- O vacancy near the interface of an amorphous HfO<sub>2</sub> layer on a MoS<sub>2</sub> monolayer, interface 2, depth 5.0 Å into a-HfO<sub>2</sub>, 3 hafnium neighbors: HSE06+D3(BJ) (remark: one site in one model; one charge is only metastable; this method missed its lab check) thermodynamic charge transition level ε(+1/0) relative to the valence band maximum of monolayer MoS<sub>2</sub> 2.79 eV, (+1/0) defect level below E<sub>C</sub> of 1L MoS<sub>2</sub> -0.67 eV, ε(+1/0) − E<sub>VBM</sub>, a-HfO<sub>2</sub> 3.66 eV, thermodynamic transition level (+1/0), energy below the conduction band minimum of amorphous HfO<sub>2</sub> 1.89 eV
- interstitial O near the interface of amorphous Al2O3 on monolayer MoS2, 2.1 Å into the amorphous Al2O3 from interface 1, bonded to 1 Al + 1 O at charge +2, bonded to 2 Al + 1 H at charge -2: r2SCAN+rVV10 (remark: one site in one model; a metastable level in HSE06; the glass itself may hold the carrier; the defect moves or rebonds away from this site; the same calculation in HSE06 missed its lab check) thermodynamic charge transition level ε(-1/-2) relative to the valence band maximum of monolayer MoS<sub>2</sub> 0.37 eV
- Mo on Si's site near the interface of amorphous SiO2 on monolayer MoS2, 3.1 Å into the amorphous SiO2 from interface 2, at a site bonded to 4 O: TASK (remark: one site in one model; one charge is only metastable; includes a wider rearrangement of the stack; the defect moves or rebonds away from this site; not converged with the cell's size; the same calculation in HSE06 missed its lab check) thermodynamic charge transition level ε(0/-1) relative to the valence band maximum of monolayer MoS<sub>2</sub> 2.61 eV